Computed values

Ge(110):H (1 H per top Ge), etch step (*Ge)(*GeH)2Ge• + CH2F2(g) → (*Ge)(*GeH)2GeF + CH2F(g) (the dangling bond taking F from CH2F2), cell area 1.36 nm² by transition-state theory on RPBE//r2SCAN+rVV10 (remark: r2SCAN+rVV10 missed its lab check on barriers; semilocal DFT tends to lower or remove radicals' barriers) -> log10 of the rate of crossing the barrier in s⁻¹ (from the gas at 1 Torr, per free site, 25 °C) -17.8, log10 of the rate of crossing the barrier in s⁻¹ (from the gas at 1 Torr, per free site, 250 °C) -8.8, log10 of the rate of crossing the barrier in s⁻¹ (from the gas at 1 Torr, per free site, 600 °C) -3.8
clean (11̄02) face of α-phase Al₂O₃, etch step CHF3(g) → CHF2 (on 1 Al and 1 O) + F (on 1 Al) (CHF3 breaking its C-F bond), cell area 1.22 nm² by transition-state theory on rev-vdW-DF2//r2SCAN+rVV10 (remark: not checked against measurements) -> log10 of the rate of crossing the barrier in s⁻¹ (from the gas at 1 Torr, per free site, 25 °C) -10.6, log10 of the rate of crossing the barrier in s⁻¹ (from the gas at 1 Torr, per free site, 250 °C) -5.6, log10 of the rate of crossing the barrier in s⁻¹ (from the gas at 1 Torr, per free site, 600 °C) -2.7, log10 of the rate constant of crossing the barrier in s⁻¹ (from the adsorbed state, 25 °C) -8.5, log10 of the rate constant of crossing the barrier in s⁻¹ (from the adsorbed state, 250 °C) 0.6, log10 of the rate constant of crossing the barrier in s⁻¹ (from the adsorbed state, 600 °C) 5.5
α-cristobalite SiO2(101) with 4.9 NH2 per nm², etch step (*O)3Si(OH) + H2O(g) → (*O)2Si(OH)2 + *OH (H2O breaking the Si-O back bond, with a neighbouring group of the surface as the proton's relay), 1.63 nm² cell by transition-state theory on rev-vdW-DF2//r2SCAN+rVV10 (remark: r2SCAN+rVV10 missed its lab check on barriers; a higher saddle may lie on the way; the surface is metastable, as it has a lower form) -> log10 of the rate of crossing the barrier in s⁻¹ (from the gas at 1 Torr, per free site, 25 °C) -18.3, log10 of the rate of crossing the barrier in s⁻¹ (from the gas at 1 Torr, per free site, 250 °C) -9.7, log10 of the rate of crossing the barrier in s⁻¹ (from the gas at 1 Torr, per free site, 600 °C) -5.0, log10 of the rate constant of crossing the barrier in s⁻¹ (from the adsorbed state, 25 °C) -14.8, log10 of the rate constant of crossing the barrier in s⁻¹ (from the adsorbed state, 250 °C) -3.0, log10 of the rate constant of crossing the barrier in s⁻¹ (from the adsorbed state, 600 °C) 3.3
β-Si₃N₄(0001) functionalized with 6.0 OH and 6.0 NH per square nanometer, reaction O-H* + AlMe3 → O-AlMe2* + CH4 (first ligand exchange), cell area 1.50 nm² by transition-state theory on HSE06-D3(BJ)//r2SCAN+rVV10 (remark: r2SCAN+rVV10 missed its lab check on barriers) -> log10 of the rate of crossing the barrier in s⁻¹ (from the gas at 1 Torr, per free site, 300 °C) 4.7, log10 of the rate of crossing the barrier in s⁻¹ (from the gas at 1 Torr, per free site, 400 °C) 4.0, log10 of the rate constant of crossing the barrier in s⁻¹ (from the adsorbed state, 100 °C) 4.7, log10 of the rate constant of crossing the barrier in s⁻¹ (from the adsorbed state, 200 °C) 6.4, log10 of the rate constant of crossing the barrier in s⁻¹ (from the adsorbed state, 300 °C) 7.5, log10 of the rate constant of crossing the barrier in s⁻¹ (from the adsorbed state, 400 °C) 8.3
clean tetragonal SrTiO₃(001) with SrO as the outermost layer, etch step CH2F2(g) → CH2F (on 1 O and 1 Sr) + F (on 2 Sr), with the surface's Ti-O and Sr-O parted (CH2F2 breaking its C-F bond), 1.21 nm² supercell by transition-state theory on ωB97M-V//r2SCAN+rVV10 (remark: not checked against measurements) -> log10 of the rate of crossing the barrier in s⁻¹ (from the gas at 1 Torr, per free site, 25 °C) -25.3, log10 of the rate of crossing the barrier in s⁻¹ (from the gas at 1 Torr, per free site, 250 °C) -13.7, log10 of the rate of crossing the barrier in s⁻¹ (from the gas at 1 Torr, per free site, 600 °C) -7.2, log10 of the rate constant of crossing the barrier in s⁻¹ (from the adsorbed state, 25 °C) -22.9, log10 of the rate constant of crossing the barrier in s⁻¹ (from the adsorbed state, 250 °C) -7.7, log10 of the rate constant of crossing the barrier in s⁻¹ (from the adsorbed state, 600 °C) 0.4
clean (2×1)-reconstructed Ge₀.₈₇₅Sn₀.₁₂₅(001) under −1.9% epitaxial strain, matched to Ge, reaction SiH3CH3(g) → SiH2CH3* + H* (dissociative adsorption) at the two atoms of one dimer (bare Ge and bare Ge), 2.56 nm² supercell by transition-state theory on r2SCAN+rVV10 (remark: this method missed its lab check on barriers; a lower path may exist; one random arrangement of the alloy) -> log10 of the rate of crossing the barrier in s⁻¹ (from the gas at 1 Torr, per free site, 300 °C) -0.1, log10 of the rate of crossing the barrier in s⁻¹ (from the gas at 1 Torr, per free site, 400 °C) 0.2, log10 of the rate of crossing the barrier in s⁻¹ (from the gas at 1 Torr, per free site, 500 °C) 0.5, log10 of the rate constant of crossing the barrier in s⁻¹ (from the adsorbed state, 300 °C) 6.2, log10 of the rate constant of crossing the barrier in s⁻¹ (from the adsorbed state, 400 °C) 7.1, log10 of the rate constant of crossing the barrier in s⁻¹ (from the adsorbed state, 500 °C) 7.8
H-saturated Si(001)-(2×1) surface, reaction GeH3SiH3(g) + H* → SiH3* + GeH4(g) (exchange with a surface group; the molecule's Si atom gives one of its own H atoms to the leaving group, and takes the surface's) at a surface Ge atom next to Si, cell area 2.36 nm² by transition-state theory on HSE06-D3(BJ)//r2SCAN+rVV10 with a CCSD(T) cluster correction (remark: not checked against measurements) -> log10 of the rate of crossing the barrier in s⁻¹ (from the gas at 1 Torr, per free site, 400 °C) -10.4, log10 of the rate of crossing the barrier in s⁻¹ (from the gas at 1 Torr, per free site, 600 °C) -7.3, log10 of the rate of crossing the barrier in s⁻¹ (from the gas at 1 Torr, per free site, 800 °C) -5.4, log10 of the rate of crossing the barrier in s⁻¹ (from the gas at 1 Torr, per free site, 1000 °C) -4.0, log10 of the rate constant of crossing the barrier in s⁻¹ (from the adsorbed state, 400 °C) -3.0, log10 of the rate constant of crossing the barrier in s⁻¹ (from the adsorbed state, 600 °C) 0.8
clean GaAs (110), reaction Zn(CH3)2(g) → ZnCH3* + CH3* (dissociative adsorption; ZnCH3 goes to the As atom and CH3 to the Ga atom) at two top atoms that face each other across a trough (bare Ga and bare As), 1.35 nm² supercell by transition-state theory on rev-vdW-DF2//r2SCAN+rVV10 (remark: r2SCAN+rVV10 missed its lab check on barriers) -> log10 of the rate of crossing the barrier in s⁻¹ (from the gas at 1 Torr, per free site, 400 °C) 4.0, log10 of the rate of crossing the barrier in s⁻¹ (from the gas at 1 Torr, per free site, 550 °C) 3.7, log10 of the rate of crossing the barrier in s⁻¹ (from the gas at 1 Torr, per free site, 700 °C) 3.5, log10 of the rate constant of crossing the barrier in s⁻¹ (from the adsorbed state, 400 °C) 11.9, log10 of the rate constant of crossing the barrier in s⁻¹ (from the adsorbed state, 550 °C) 12.0, log10 of the rate constant of crossing the barrier in s⁻¹ (from the adsorbed state, 700 °C) 12.1